First-principles data

Task: estimate the PBEsol result for the wurtzite CuCl(11-20) surface (9.3 Å film).
Answer: surface energy 0.04 J/m²

Task: estimate the PBE+D3 result for the (0001) surface of beta-Ge3N4 (P63/m) (6.2 Å film) (remark: doubtful: it includes the strain energy of another functional's geometry).
Answer: surface energy 2.00 J/m²

Task: estimate the PBEsol result for AgGaSSe (Cc).
Answer: atomic volume 22.7 Å^3/atom

Task: estimate the PET-OMat-S (machine-learned potential) result for Va(Mo)^{×} in C1 Mo2 N1 Ti2 (I-4m2) (30-atom cell, from the pure elements).
Answer: formation enthalpy 2.31 eV

Q: What does HSE06 give for a neutral Se-on-W antisite (next to 6 Se) in WSeS (P-6m2) (24-atom cell) (remark: doubtful)?
A: The total spin moment per cell is 0.500 Bohr magnetons and the largest single-site spin moment (m_max) is 0.264 Bohr magnetons.

Task: estimate the PBE result for scandium indium gallium oxide (Sc2InGaO6) (R3).
Answer: lattice parameter a 5.330 angstrom and c-axis lattice parameter 14.38 angstrom

Task: estimate the PBE+D4 result for the antifluorite Rb2S(111) surface (Fm-3m) (9.0 Å film).
Answer: electron affinity χ 1.05 eV

Q: What does LDA give for the (100) surface of HfZrO4 (Pmmn) (3.5 Å film)?
A: The nearest-neighbor distance averaged over all atoms is 1.970 angstrom, the slab thickness between the outermost nuclei is 1.886 angstrom and the min. internuclear distance is 1.960 angstrom.